Simulation summary

At the r2SCAN meta-GGA level, hexagonal La2Pd3Sb (P63/mmc, no. 194) shows an electrons per atom (filled shells, Sb 5s) of 1.5, a band centre from the Fermi level (filled shells, Sb 5s) of -9.82 eV, an electrons per atom (filled shells, Sb 5p) of 3.7 and a band centre from the Fermi level (filled shells, Sb 5p) of -2.85 eV.

According to r²SCAN+U, monoclinic CuIrMg2O6 (P21/c, no. 14) has a net moment of 0.0 μB per atom.

According to r2SCAN meta-GGA, monoclinic Ca2Mg3Zn4 (C2/m, no. 12) has an interband ε2 (3 eV) of 6.4 and an interband ε2 (5 eV) of 2.7.

According to r2SCAN meta-GGA, tetragonal Al2CoFeHf2Rh2 (P-4m2, no. 115) has an energy of formation of -0.7 eV per atom.

According to r2SCAN meta-GGA, monoclinic Ga3Si2Sr2 (C2/m, no. 12) has an absorption of a small sphere in water (400 to 700 nm) of 12 μm²/μm³ and an absorption of a small sphere in water (700 to 1350 nm) of 5.3 μm²/μm³.

At the HSE06 hybrid DFT level, rhombohedral ordered Hg0.5Cd0.5I (R3m, no. 160) shows a computed band gap of 2.5 eV.

According to r2SCAN meta-GGA, C54 titanium digermanide has an electrons per atom (filled shells, Ti 3d) of 3.1, a band centre from the Fermi level (filled shells, Ti 3d) of -1.74 eV, an electrons per atom (filled shells, Ge 4s) of 1.4, a band centre from the Fermi level (filled shells, Ge 4s) of -8.52 eV, an electrons per atom (filled shells, Ge 4p) of 2.7 and a band centre from the Fermi level (filled shells, Ge 4p) of -3.76 eV.

At the r²SCAN+rVV10 level, orthorhombic Al4InSe7 (Pmn21, no. 31) shows an electrons per atom (filled shells, In 5s) of 1.4, a band centre from the valence band top (filled shells, In 5s) of -3.91 eV, an electrons per atom (filled shells, In 5p) of 1.3, an electrons per atom (filled shells, Al 3p) of 1.6, an electrons per atom (filled shells, Se 4p) of 4.6 and a band centre from the valence band top (filled shells, Se 4p) of -2.57 eV.

According to r2SCAN meta-GGA, rhombohedral GaMn8Nb3 (R3m, no. 160) has a resistivity times mean free path along worst axis of 40.3 ×10⁻¹⁶ Ω m².

According to r²SCAN+U, Tl2VF4 (I4/mmm) has an electron mass (in the ab plane) of 0.48 m_e and an electron mass (along c) of 0.66 m_e.

According to r2SCAN meta-GGA, tetragonal Sb9V6Zr2 (P4/nmm, no. 129) has a states at the Fermi level per eV per atom of its element (Zr 4d) of 0.71, a states at the Fermi level per eV per atom of its element (V 3d) of 0.84, a states at the Fermi level per eV per atom of its element (Sb 5s) of 0.019 and a states at the Fermi level per eV per atom of its element (Sb 5p) of 0.23.

At the r²SCAN+rVV10 level, C12H17OP (P21) shows an elastic constant (C11) of 19.0 GPa, an elastic constant (C12) of 4.9 GPa, an elastic constant (C13) of 10.7 GPa, an elastic constant (C22) of 21.7 GPa, an elastic constant (C23) of 8.9 GPa and an elastic constant (C33) of 19.7 GPa.

At the r2SCAN meta-GGA level, tetragonal InMgRh2 (P4/mmm, no. 123) shows a resistivity times mean free path along worst axis of 12.6 ×10⁻¹⁶ Ω m².

According to r2SCAN meta-GGA, tetragonal Ag3MnZn12 (P4/mmm, no. 123) has a field gradient Vzz (Mn) of 0.85 ×10²¹ V/m², a field gradient's asymmetry (Mn) of 0.00, a quadrupole coupling size (Mn) of 6.77 MHz and a highest NQR line (Mn) of 2.03 MHz.

According to r2SCAN meta-GGA, monoclinic Hf2N6ScTi3 (C2/m, no. 12) has a states at Fermi level with spin-orbit coupling of 0.36 per eV per atom and a cohesive energy with spin-orbit coupling of 6.85 eV/atom.

According to r²SCAN+rVV10, tetragonal CuGaHg2Te4 (I-42m, no. 121) has an elastic constant (C11) of 63.5 GPa, an elastic constant (C12) of 41.2 GPa, an elastic constant (C13) of 42.1 GPa, an elastic constant (C33) of 66.4 GPa, an elastic constant (C44) of 25.1 GPa and an elastic constant (C66) of 26.3 GPa.